DFT results

Q: What does ωB97M-V//r²SCAN+rVV10 give for the reaction O-H* + O-BCl2* → (O)2BCl* + HCl (later ligand exchange; following O-H* + BCl3 → O-BCl2* + HCl; the grafted B is bonded to one O of the surface) on hydroxyl-terminated α-Al2O3(0001), 15.3 bridging OH per nm² (surface cell area 1.37 nm²) (remark: r2SCAN+rVV10 missed its lab check on barriers)?
A: The barrier height is 0.50 eV, the backward barrier from the adsorbed products is 0.84 eV and the energetic span of the reaction path, desorption included (largest rise from any state to a later one) is 0.52 eV.

Task: estimate the LAK on r²SCAN geometries result for the O atom (of those within 4 Å) whose 1s level changes most at interstitial H (charge -1) in amorphous InGaZnO4 (cooled at 3 K/ps) (remark: such values missed their lab check; a learned potential made the glass; most sites include a lasting rearrangement of the glass; most sites probably have a lower form).
Answer: ¹⁷O NMR quadrupolar coupling magnitude abs(C_Q), averaged over 28 sites 3.61 MHz, lowest absolute value of C_Q(¹⁷O) across 28 sites 1.86 MHz, highest absolute value of C_Q(¹⁷O) across 28 sites 5.55 MHz, 1σ variation over 28 sites in the unsigned ¹⁷O NMR quadrupolar coupling C_Q 1.03 MHz, mean abs(C_Q) of ¹⁷O bonded to 2 Ga and 1 Zn (3 sites) 4.07 MHz and size of the quadrupole coupling C_Q of ¹⁷O (mean over the 5 sites where it's bonded to 2 In, 1 Ga and 1 Zn) 3.17 MHz

Task: estimate the optB88-vdW//rev-vdW-DF2 result for the reaction 12/7 Ni2Si(s) + Ni(CH2CHCH2)2(g) → 1/7 Ni31Si12(s) + 7/2 C(s) + 5/2 CH4(g) (remark: this method missed its lab check, putting depositions too far uphill).
Answer: ΔE_elec of reaction -4.08 eV, Gibbs free energy of reaction at 200 °C and 1 bar partial pressure of each gas -4.86 eV, Gibbs free energy of reaction at 300 °C and 1 bar partial pressure of each gas -5.01 eV and Gibbs free energy of reaction at 400 °C and 1 bar partial pressure of each gas -5.15 eV

Q: What does r2SCAN meta-GGA give for a Ga atom (bonded to 5 O; 3.59 Å from the defect) at interstitial H (charge +1; as a hydroxyl; nearest metals Ga at 2.5 Å, Zn at 2.6 Å, Ga at 2.8 Å, Ga at 3.4 Å and Zn at 3.5 Å) in amorphous Ga-Zn oxide (Ga:Zn = 5:1) (remark: such values missed their lab check; a learned potential made the glass; includes a lasting rearrangement of the glass; the sign means little, as η is near 1)?
A: The C_Q(⁷¹Ga) is 19.3 MHz and the electric field gradient asymmetry parameter is 0.95.

Task: estimate the ωB97M(2)//PBE0-D3(BJ) result for the gas-phase reaction MoO2I2 → MoO2I + I (remark: not checked against measurements).
Answer: molar enthalpy of reaction at 298 K 288.6 kJ mol⁻¹

Q: What does rev-vdW-DF2 give for the elementary step CH2C(CH)OH* + * → CH2COH* + CH* on Ir(111) (remark: not checked against measurements)?
A: The reaction energy E_rxn, non-interacting separate adsorbates is -0.49 eV.

Q: What does r²SCAN ΔSCF on r²SCAN+rVV10 geometries give for a C atom (bonded to 2 H, N and C) of intact adsorbed BuNH2 on H-covered Ru(0001) (θ = 1 ML, fcc sites) (surface coverage 0.99 nm⁻²) (remark: its lab check passed, but had no case like this; the hole is probably overscreened in this small cell)?
A: The EB(C 1s) (EF = 0, calibrated to one experimental line) is 285.85 eV.

Task: estimate the DFT-LDA result for vacancy-compensated Mg-doped Pca2₁ HfO2, Mg on 3.12% of cation sites and vacancies on 1.56% of O sites ((111) film under -3% biaxial strain, one quasirandom Hf31MgO63 supercell, lowest of the unconstrained polarization-reversal paths found, 32 f.u. reversed) (remark: not checked against measurements; the path passes a structure below both polar states).
Answer: switching barrier Eb 24.0 meV per formula unit

Task: estimate the ωB97M-V//ωB97X-D3(BJ) result for the unimolecular decomposition FeCl2(CO)3⁻ → CO + FeCl2(CO)2⁻ in vacuum (remark: not checked against measurements; far from the other functionals).
Answer: E_diss at 0 K 0.22 eV

Q: What does ωB97M-V//ωB97X-D3(BJ) give for an intermediate in the gas-phase reaction PtCl2(CO)2 + SiH4 → Pt(SiH3)Cl(CO)2 + HCl (multiplicity 1, with Pt–Cl (breaking) and Pt–Si (forming) as its only reacting bonds) (remark: not checked against measurements)?
A: The enthalpy relative to the separated reactants at 298 K is 25.6 kJ mol⁻¹.

Q: What does ωB97M-V/SMD//B3LYP-D4 give for the second transition state in the aqueous cleavage of the Ge-O bond of GeH2(SiH3)-OH (a cluster model of SiGe) by OH⁻ (3 further explicit waters, etchant at 1 mol/L, associative path; at this point: Ge-O breaks and H transfer)?
A: The Ge-O Wiberg bond order (bond to the leaving group) is 0.21, the central Ge atomic charge (IAO) is 0.64 e and the IAO partial charge of the leaving oxygen atom is -0.87 e.

Task: estimate the rev-vdW-DF2 result for the reaction C2H4* → CH2CH* + H* on Al/Ni-terminated NiAl(110) precovered with 6.4 Al(CH3) per nm² (0.94 nm² cell) (remark: this method missed its lab check on clean surfaces' barriers; the layer rearranges into a higher form than its reference, and a lower one may exist; only an estimate, as no saddle converged; it binds differently on the clean surface).
Answer: change in apparent activation energy relative to the clean surface, both measured from the gas phase 0.91 eV

Task: estimate the r²SCAN+rVV10 result for the reaction MoCl5 → MoCl4* + Cl* at a full inhibitor layer of acetic acid (bound by AcOH → C2H3O2* + ½ H2; 7.2 per nm²) on clean Pt(111) surface (1.67 nm² surface unit cell) (remark: not checked against measurements; a surface atom is drawn up, over an unknown barrier; an inhibitor lifts off the surface, over an unknown barrier; an unconfirmed saddle; includes a rearrangement of the surface; the adsorbed precursor is ionized, so this holds only at about one per cell; the inhibitors move aside, over an unknown barrier).
Answer: Ea from the adsorbed state 2.25 eV

Task: estimate the CCSD(T)//ωB97X-D3(BJ) result for the gas-phase dissociative electron attachment e⁻ + GeH3(OMe) → GeH3⁻ + OCH3 (remark: not checked against measurements).
Answer: thermochemical reaction threshold ΔE(0 K) 2.17 eV

Q: What does RPBE + transition-state theory with r²SCAN vibrations give for Al3Y [P6_3/mmc, #194] (0.2 atomic percent excess aluminum) (remark: the same calculation in r2SCAN missed its lab check on diffusion in compounds; a lower path may exist)?
A: The Ea(Df.u., ∥ c, 300 °C) for net transport of whole formula units, non-tracer is 3.18 eV, the log10 of the mass-transport (not tracer) diffusion coefficient of whole formula units in cm²/s at 100 °C along the c axis is -44.4, the log10 of the mass-transport (not tracer) diffusion coefficient of whole formula units in cm²/s at 300 °C along the c axis is -29.4 and the log10 of the mass-transport (not tracer) diffusion coefficient of whole formula units in cm²/s at 400 °C along the c axis is -25.3.

Task: estimate the r2SCAN meta-GGA result for a Ga atom (neighbours O at 1.79, 1.80, 1.93 and 1.96 Å; nearest metal Ga at 3.05 Å; 2.15 Å from the defect) at an O vacancy (charge +2; the missing O was bonded to 1 In and 2 Ga; nearest metals In at 1.9 Å, Ga at 2.0 Å, Ga at 2.1 Å, In at 3.3 Å and In at 3.4 Å) in In-Ga-O in the amorphous phase (In:Ga at. ratio 1:2) (remark: not checked against measurements; a learned potential made the glass; includes a lasting rearrangement of the glass; without the cell's charged background, about 0.2 eV higher per unit of positive charge; with the core hole its sign may differ).
Answer: ΔEB(Ga 1s, initial state) with respect to the pristine-film Ga average 0.33 eV and defect-induced initial-state shift in the Ga 1s binding energy of the same atom 0.71 eV